Computed values

- V2AlC in P63/mmc, Li_Al: r²SCAN magnetic moment of Li 0 μB, relaxation volume 1.0 Å³, shortest Li-V distance 2.75 Å, shortest Li-Al distance 2.83 Å